Computed values

At the MS0 level, SnTeS4 [P2/m] shows a computed band gap of 0.99 eV.